Relaxed structures from a DFT study of interstitial Mg at the 90° Shockley partial in Si (Fd-3m)

They can include metastable forms and reference structures, such as a clean host or a free molecule. Learned potentials proposed many of the starting structures, and made any amorphous part.

The defect in the dipole's cell (MgSi576, charge +1, net moment 1 μB), relaxed in r2SCAN:
577
Lattice="18.8433 -18.9121 -0.0004 21.0148 18.9121 -0.0003 0 0 15.3992" pbc="T T T"
Si 16.455 -12.992 0.031
Si 23.093 -12.978 0.042
Si 18.672 -12.203 0.031
Si 25.266 -12.136 0.042
Si 11.927 -9.854 0.024
Si 25.244 -9.795 0.001
Si 7.475 -6.653 0.044
Si 9.706 -5.79 0.041
Si 30.671 3.436 0.031
Si 30.697 5.833 0.024
Si 32.937 6.658 0.027
Si 26.25 9.062 0.004
Si 21.788 9.843 -0.001
Si 28.488 9.863 0.028
Si 15.187 12.146 0.041
Si 21.766 12.202 0.025
Si 17.375 12.937 0.008
Si 23.978 12.996 0.037
Si 21.018 -16.146 0.079
Si 16.559 -15.349 0.066
Si 9.698 -3.374 0.062
Si 31.945 -2.846 0.14
Si 5.08 -2.747 0.092
Si 38.119 -0.405 0.074
Si 2.51 0.409 0.149
Si 35.359 2.749 0.064
Si 8.645 2.899 0.127
Si 4.35 3.578 0.09
Si 23.886 15.355 0.069
Si 19.465 16.139 0.057
Si 4.759 -0.391 0.236
Si 9.093 0.621 0.525
Si 32.506 -0.606 0.661
Si 11.358 0.629 1.427
Si 34.751 -0.565 1.672
Si 15.736 -0.4 1.703
Si 19.89 -3.551 1.847
Si 13.146 -3.478 1.826
Si 15.445 -2.746 1.829
Si 22.125 -2.74 1.847
Si 22.398 -0.389 1.787
Si 28.929 -0.422 1.777
Si 17.996 0.39 1.775
Si 24.659 0.406 1.75
Si 18.275 2.738 1.833
Si 11.771 2.911 1.79
Si 20.51 3.545 1.85
Si 13.985 3.596 1.815
Si 15.272 -12.264 1.946
Si 15.269 -9.877 1.921
Si 21.951 -9.837 1.923
Si 28.517 -9.793 1.882
Si 17.506 -9.08 1.915
Si 10.809 -9.031 1.95
Si 24.148 -9.022 1.92
Si 30.731 -6.778 1.883
Si 17.546 -6.711 1.881
Si 24.174 -6.675 1.89
Si 13.083 -5.86 1.877
Si 19.781 -5.913 1.88
Si 26.383 -5.888 1.878
Si 26.453 -3.54 1.856
Si 35.079 -2.908 1.945
Si 28.665 -2.775 1.865
Si 24.95 2.752 1.854
Si 27.244 3.497 1.864
Si 14.048 5.935 1.857
Si 20.624 5.903 1.882
Si 27.321 5.875 1.899
Si 16.256 6.694 1.88
Si 22.855 6.698 1.892
Si 9.683 6.802 1.869
Si 16.285 9.036 1.919
Si 22.898 9.06 1.922
Si 11.898 9.815 1.881
Si 18.482 9.839 1.922
Si 25.127 9.849 1.932
Si 17.705 -16.145 1.988
Si 19.901 -15.347 1.996
Si 19.79 -12.992 1.959
Si 21.988 -12.193 1.96
Si 10.826 -6.626 1.954
Si 32.933 -6.049 1.994
Si 6.322 -5.886 1.975
Si 6.252 -3.514 2.007
Si 8.472 -2.65 2.022
Si 39.075 0.414 2.035
Si 31.708 2.651 2.025
Si 5.44 2.77 2.026
Si 34.054 3.394 1.967
Si 7.567 3.664 2.039
Si 34.044 5.811 1.95
Si 7.506 5.996 1.972
Si 29.578 6.64 1.957
Si 29.601 9.04 1.954
Si 18.458 12.192 1.954
Si 25.111 12.218 1.959
Si 20.655 12.987 1.957
Si 20.56 15.34 1.985
Si 22.751 16.148 2
Si 32.878 -3.731 2.072
Si 1.454 -0.403 2.071
Si 5.815 0.423 2.191
Si 31.115 0.342 2.264
Si 8.092 -0.311 2.383
Si 12.372 -0.307 3.422
Si 14.664 0.402 3.603
Si 12.026 -2.649 3.742
Si 19.071 -0.407 3.706
Si 25.595 -0.392 3.727
Si 21.323 0.404 3.721
Si 27.813 0.375 3.665
Si 14.99 2.747 3.732
Si 10.771 3.762 3.74
Si 18.625 -9.858 3.843
Si 25.215 -9.828 3.85
Si 14.159 -9.063 3.841
Si 20.842 -9.06 3.841
Si 27.411 -9.058 3.81
Si 14.193 -6.679 3.805
Si 20.872 -6.702 3.809
Si 27.401 -6.742 3.804
Si 29.622 -6.082 3.806
Si 16.446 -5.912 3.8
Si 23.086 -5.895 3.809
Si 29.512 -3.782 3.794
Si 16.546 -3.547 3.76
Si 23.179 -3.541 3.78
Si 18.806 -2.758 3.767
Si 25.394 -2.745 3.778
Mg 33.582 -1.401 3.809
Si 35.628 0.397 3.849
Si 28.303 2.7 3.83
Si 21.593 2.755 3.773
Si 17.212 3.532 3.762
Si 23.85 3.549 3.784
Si 17.32 5.887 3.801
Si 23.96 5.911 3.815
Si 10.775 6.067 3.783
Si 12.993 6.744 3.785
Si 19.534 6.689 3.81
Si 26.211 6.684 3.829
Si 19.575 9.046 3.843
Si 12.997 9.066 3.809
Si 21.009 -16.154 3.929
Si 16.525 -15.377 3.894
Si 16.434 -13.014 3.873
Si 23.08 -12.994 3.891
Si 18.654 -12.219 3.873
Si 25.251 -12.16 3.891
Si 11.923 -9.866 3.869
Si 7.477 -6.656 3.895
Si 9.708 -5.792 3.891
Si 9.7 -3.375 3.911
Si 5.077 -2.749 3.944
Si 37.921 -0.414 3.901
Si 35.302 2.748 3.883
Si 4.341 3.567 3.94
Si 30.677 5.83 3.914
Si 32.926 6.64 3.881
Si 26.25 9.062 3.855
Si 15.204 9.81 3.856
Si 21.788 9.844 3.851
Si 28.49 9.859 3.882
Si 15.182 12.138 3.915
Si 21.764 12.203 3.881
Si 17.351 12.972 3.889
Si 23.977 12.995 3.889
Si 17.281 15.326 3.936
Si 23.883 15.354 3.921
Si 19.447 16.151 3.911
Si 31.639 -2.998 4.022
Si 2.499 0.404 4.009
Si 8.646 2.899 3.977
Si 30.631 3.433 3.959
Si 4.753 -0.393 4.092
Si 31.082 -0.646 4.449
Si 9.097 0.621 4.373
Si 11.361 0.629 5.276
Si 28.893 -0.622 5.462
Si 15.738 -0.4 5.554
Si 17.999 0.387 5.626
Si 11.771 2.912 5.639
Si 28.516 -9.794 5.733
Si 30.73 -6.783 5.745
Si 17.551 -6.702 5.73
Si 24.142 -6.708 5.741
Si 13.084 -5.862 5.726
Si 19.783 -5.91 5.731
Si 26.345 -5.944 5.73
Si 19.886 -3.55 5.7
Si 26.372 -3.611 5.717
Si 13.148 -3.48 5.675
Si 28.573 -2.92 5.727
Si 15.447 -2.747 5.679
Si 22.118 -2.742 5.705
Si 22.349 -0.389 5.67
Si 24.579 0.42 5.663
Si 18.276 2.736 5.684
Si 24.926 2.762 5.723
Si 20.51 3.543 5.702
Si 13.985 3.596 5.664
Si 14.047 5.935 5.706
Si 20.625 5.901 5.732
Si 16.256 6.691 5.732
Si 22.856 6.697 5.744
Si 9.684 6.802 5.721
Si 11.901 9.812 5.735
Si 17.673 -16.151 5.829
Si 19.877 -15.358 5.839
Si 13.077 -13.035 5.806
Si 19.773 -13.003 5.805
Si 15.306 -12.226 5.796
Si 21.973 -12.208 5.808
Si 15.285 -9.853 5.769
Si 21.933 -9.855 5.773
Si 17.517 -9.066 5.764
Si 10.811 -9.035 5.799
Si 24.129 -9.049 5.771
Si 10.828 -6.629 5.802
Si 32.917 -5.993 5.832
Si 6.324 -5.887 5.824
Si 27.213 3.521 5.751
Si 34.148 3.5 5.828
Si 27.31 5.89 5.766
Si 7.506 5.995 5.822
Si 29.571 6.647 5.832
Si 16.284 9.032 5.775
Si 29.6 9.044 5.815
Si 22.899 9.059 5.772
Si 18.48 9.838 5.771
Si 25.128 9.848 5.784
Si 18.454 12.19 5.806
Si 25.113 12.217 5.809
Si 20.646 12.997 5.806
Si 20.55 15.353 5.839
Si 22.743 16.151 5.847
Si 32.844 -3.659 5.924
Si 6.255 -3.515 5.855
Si 34.998 -2.768 5.871
Si 8.474 -2.65 5.87
Si 1.388 -0.406 5.896
Si 38.971 0.4 5.857
Si 31.919 2.651 5.858
Si 5.441 2.77 5.874
Si 7.568 3.664 5.888
Si 34.652 -0.371 5.951
Si 5.823 0.424 6.036
Si 8.098 -0.311 6.231
Si 32.304 0.308 6.202
Si 12.374 -0.306 7.272
Si 27.963 0.327 7.433
Si 25.689 -0.399 7.54
Si 14.666 0.403 7.454
Si 29.635 -3.749 7.647
Si 16.545 -3.547 7.613
Si 23.177 -3.538 7.638
Si 18.805 -2.759 7.623
Si 25.392 -2.745 7.637
Si 12.027 -2.649 7.591
Si 19.055 -0.406 7.571
Si 21.298 0.406 7.598
Si 14.989 2.748 7.583
Si 28.364 2.668 7.64
Si 21.585 2.756 7.632
Si 17.212 3.529 7.612
Si 10.771 3.762 7.59
Si 10.776 6.067 7.635
Si 12.994 6.742 7.637
Si 16.451 -12.992 7.727
Si 23.078 -12.993 7.739
Si 18.667 -12.207 7.727
Si 25.251 -12.158 7.74
Si 11.926 -9.86 7.721
Si 18.632 -9.847 7.695
Si 25.219 -9.826 7.7
Si 14.164 -9.059 7.692
Si 20.846 -9.055 7.694
Si 27.416 -9.05 7.662
Si 7.478 -6.652 7.747
Si 14.195 -6.676 7.657
Si 20.874 -6.697 7.663
Si 27.415 -6.732 7.656
Si 29.635 -6.052 7.662
Si 16.448 -5.91 7.651
Si 23.087 -5.893 7.664
Si 9.709 -5.792 7.739
Si 23.84 3.556 7.65
Si 30.707 5.784 7.748
Si 17.32 5.884 7.651
Si 23.956 5.916 7.672
Si 19.534 6.688 7.659
Si 26.206 6.693 7.691
Si 32.939 6.651 7.733
Si 19.575 9.045 7.69
Si 12.998 9.063 7.662
Si 26.249 9.068 7.711
Si 15.197 9.828 7.698
Si 21.787 9.845 7.698
Si 28.49 9.864 7.738
Si 21.764 12.205 7.724
Si 17.346 12.983 7.729
Si 23.976 12.999 7.734
Si 21.002 -16.153 7.771
Si 16.552 -15.351 7.755
Si 9.701 -3.376 7.76
Si 5.079 -2.746 7.787
Si 37.958 -0.399 7.815
Si 2.484 0.402 7.824
Si 35.347 2.775 7.765
Si 8.646 2.9 7.827
Si 30.708 3.36 7.775
Si 4.337 3.567 7.785
Si 15.169 12.162 7.751
Si 17.261 15.335 7.791
Si 23.886 15.358 7.765
Si 19.433 16.157 7.766
Si 31.758 -2.869 7.852
Si 4.744 -0.391 7.921
Si 35.707 0.424 7.873
Si 31.292 -0.588 8.241
Si 9.101 0.622 8.22
Si 11.362 0.63 9.126
Si 29.047 -0.6 9.248
Si 15.733 -0.401 9.409
Si 13.147 -3.479 9.526
Si 28.637 -2.886 9.548
Si 15.445 -2.747 9.531
Si 22.392 -0.388 9.511
Si 17.991 0.388 9.488
Si 24.648 0.407 9.487
Si 18.271 2.736 9.537
Si 11.771 2.913 9.49
Si 13.984 3.599 9.516
Si 15.292 -9.843 9.622
Si 21.945 -9.844 9.623
Si 28.517 -9.793 9.585
Si 17.524 -9.059 9.617
Si 10.813 -9.032 9.65
Si 24.14 -9.037 9.622
Si 30.736 -6.783 9.593
Si 17.556 -6.696 9.583
Si 24.16 -6.694 9.591
Si 13.084 -5.86 9.577
Si 19.788 -5.905 9.585
Si 26.365 -5.923 9.579
Si 26.426 -3.587 9.557
Si 19.891 -3.546 9.555
Si 22.125 -2.738 9.561
Si 24.955 2.752 9.562
Si 20.503 3.544 9.556
Si 27.256 3.493 9.571
Si 14.046 5.939 9.56
Si 20.622 5.901 9.582
Si 27.327 5.87 9.603
Si 16.255 6.695 9.577
Si 22.851 6.701 9.596
Si 9.683 6.803 9.572
Si 16.283 9.037 9.614
Si 22.897 9.063 9.621
Si 11.901 9.813 9.588
Si 18.48 9.839 9.614
Si 25.125 9.855 9.634
Si 18.457 12.192 9.643
Si 17.703 -16.14 9.684
Si 19.899 -15.346 9.692
Si 13.087 -13.017 9.662
Si 19.788 -12.992 9.657
Si 15.316 -12.213 9.65
Si 21.985 -12.197 9.659
Si 10.828 -6.626 9.653
Si 32.917 -5.98 9.679
Si 6.322 -5.88 9.672
Si 32.858 -3.648 9.749
Si 6.254 -3.51 9.703
Si 34.992 -2.767 9.705
Si 8.475 -2.649 9.718
Si 1.45 -0.4 9.749
Si 39.071 0.417 9.71
Si 31.956 2.648 9.732
Si 5.437 2.77 9.722
Si 34.172 3.525 9.688
Si 7.564 3.664 9.737
Si 7.505 5.996 9.672
Si 29.591 6.621 9.665
Si 29.608 9.029 9.658
Si 25.112 12.223 9.657
Si 20.652 12.993 9.651
Si 20.56 15.348 9.678
Si 22.752 16.15 9.692
Si 34.617 -0.421 9.795
Si 5.817 0.424 9.872
Si 8.095 -0.31 10.072
Si 32.345 0.312 10.106
Si 12.368 -0.307 11.123
Si 28.051 0.326 11.24
Si 14.657 0.402 11.305
Si 12.025 -2.65 11.441
Si 19.076 -0.405 11.419
Si 25.758 -0.39 11.377
Si 21.332 0.404 11.441
Si 14.986 2.746 11.432
Si 10.769 3.764 11.44
Si 18.641 -9.839 11.546
Si 14.168 -9.052 11.543
Si 20.856 -9.046 11.545
Si 27.424 -9.039 11.513
Si 14.196 -6.672 11.508
Si 20.887 -6.688 11.513
Si 27.431 -6.718 11.506
Si 29.649 -6.032 11.51
Si 16.45 -5.906 11.502
Si 23.103 -5.882 11.514
Si 29.661 -3.726 11.491
Si 16.546 -3.543 11.464
Si 23.207 -3.527 11.486
Si 18.806 -2.755 11.474
Si 25.432 -2.733 11.477
Si 28.39 2.669 11.485
Si 21.594 2.756 11.476
Si 17.208 3.533 11.462
Si 23.851 3.549 11.485
Si 17.317 5.888 11.498
Si 23.96 5.911 11.515
Si 10.775 6.07 11.486
Si 19.532 6.687 11.507
Si 26.211 6.686 11.524
Si 12.992 6.751 11.491
Si 19.576 9.041 11.532
Si 12.997 9.075 11.518
Si 15.202 9.824 11.542
Si 21.787 9.845 11.547
Si 21.013 -16.148 11.627
Si 16.571 -15.341 11.607
Si 16.464 -12.983 11.578
Si 23.085 -12.986 11.591
Si 18.678 -12.198 11.578
Si 25.257 -12.151 11.592
Si 11.928 -9.851 11.574
Si 25.227 -9.817 11.551
Si 7.476 -6.652 11.591
Si 9.707 -5.791 11.589
Si 9.699 -3.374 11.61
Si 5.081 -2.746 11.638
Si 38.034 -0.397 11.632
Si 35.811 0.424 11.599
Si 35.377 2.767 11.605
Si 30.732 3.372 11.629
Si 4.345 3.574 11.639
Si 30.717 5.793 11.602
Si 32.947 6.663 11.585
Si 26.25 9.064 11.552
Si 28.489 9.864 11.575
Si 15.186 12.154 11.582
Si 21.767 12.203 11.571
Si 17.361 12.979 11.569
Si 23.979 12.998 11.585
Si 17.287 15.329 11.592
Si 23.888 15.356 11.614
Si 19.455 16.152 11.603
Si 31.8 -2.883 11.706
Si 2.526 0.411 11.679
Si 8.643 2.902 11.676
Si 4.769 -0.388 11.776
Si 9.09 0.623 12.07
Si 31.399 -0.608 12.171
Si 11.355 0.629 12.975
Si 29.126 -0.575 13.09
Si 15.733 -0.4 13.255
Si 17.992 0.391 13.328
Si 24.699 0.405 13.329
Si 11.768 2.91 13.339
Si 28.523 -9.781 13.436
Si 17.56 -6.692 13.432
Si 24.176 -6.682 13.443
Si 13.083 -5.86 13.428
Si 19.793 -5.901 13.433
Si 26.384 -5.904 13.429
Si 26.458 -3.567 13.408
Si 13.145 -3.478 13.376
Si 19.9 -3.542 13.401
Si 28.675 -2.851 13.394
Si 15.443 -2.746 13.38
Si 22.137 -2.734 13.403
Si 22.426 -0.387 13.359
Si 18.274 2.739 13.384
Si 24.956 2.755 13.402
Si 20.509 3.546 13.401
Si 27.246 3.502 13.398
Si 13.982 3.595 13.364
Si 14.046 5.934 13.406
Si 20.623 5.904 13.431
Si 27.322 5.878 13.443
Si 16.254 6.694 13.427
Si 22.855 6.699 13.441
Si 9.686 6.812 13.423
Si 11.901 9.84 13.445
Si 17.705 -16.141 13.539
Si 19.901 -15.343 13.547
Si 13.102 -13.006 13.509
Si 19.791 -12.988 13.51
Si 15.327 -12.204 13.499
Si 21.989 -12.191 13.511
Si 15.297 -9.836 13.472
Si 21.952 -9.837 13.475
Si 17.528 -9.054 13.466
Si 10.811 -9.028 13.5
Si 24.148 -9.026 13.472
Si 30.743 -6.747 13.453
Si 10.826 -6.624 13.504
Si 32.946 -6.004 13.518
Si 6.322 -5.885 13.522
Si 35.046 -2.779 13.51
Si 34.824 -0.409 13.52
Si 39.115 0.421 13.542
Si 34.201 3.537 13.53
Si 7.509 6.002 13.523
Si 29.577 6.65 13.496
Si 16.284 9.036 13.462
Si 29.602 9.047 13.499
Si 22.898 9.06 13.469
Si 18.486 9.826 13.46
Si 25.127 9.85 13.481
Si 18.468 12.172 13.477
Si 25.112 12.219 13.507
Si 20.658 12.988 13.499
Si 20.566 15.342 13.522
Si 22.758 16.15 13.543
Si 32.923 -3.682 13.582
Si 6.253 -3.513 13.554
Si 8.473 -2.649 13.57
Si 1.481 -0.397 13.593
Si 31.991 2.673 13.591
Si 5.443 2.774 13.575
Si 7.569 3.669 13.589
Si 5.82 0.427 13.735
Si 8.095 -0.311 13.93
Si 32.628 0.373 13.891
Si 12.368 -0.306 14.972
Si 28.137 0.345 15.113
Si 25.808 -0.391 15.231
Si 14.66 0.403 15.153
Si 16.546 -3.545 15.311
Si 23.207 -3.525 15.33
Si 18.806 -2.756 15.318
Si 25.433 -2.728 15.319
Si 12.024 -2.649 15.292
Si 19.07 -0.405 15.257
Si 21.322 0.405 15.27
Si 14.988 2.747 15.281
Si 28.366 2.7 15.317
Si 21.595 2.756 15.322
Si 17.21 3.534 15.31
Si 23.854 3.549 15.33
Si 10.77 3.76 15.29
Si 17.319 5.889 15.348
Si 10.776 6.065 15.333
Si 12.994 6.742 15.336
Si 18.637 -9.844 15.396
Si 14.164 -9.056 15.393
Si 20.852 -9.047 15.394
Si 27.444 -9.002 15.363
Si 14.195 -6.674 15.358
Si 20.886 -6.689 15.362
Si 27.468 -6.667 15.358
Si 16.448 -5.909 15.351
Si 23.101 -5.881 15.36
Si 29.687 -5.924 15.368
Si 29.731 -3.576 15.365
Si 35.94 0.436 15.366
Si 23.96 5.911 15.363
Si 19.533 6.691 15.36
Si 26.212 6.683 15.374
Si 19.574 9.048 15.39
Si 12.999 9.063 15.359
Si 15.204 9.816 15.397
Si 17.309 15.273 15.395
